Simulation summary

Task: estimate the r²SCAN on r²SCAN+rVV10 geometries result for a C atom (in CF2; bonded to 2 F, and to O and Si of the surface) of reacted CF2 (turned into CHF2O (with OH from the slab, on Si)) on α-quartz SiO2(0001) with 9.7 geminal silanols per nm² (coverage 0.70 per nm²) (remark: other products may be lower).
Answer: Bader charge of C (ground state) 1.16 e, Bader charge of C (with the core hole, counting its charge) 0.51 e and adsorbate's gain of Bader electrons with the core hole (which overstates the charge transfer) 0.81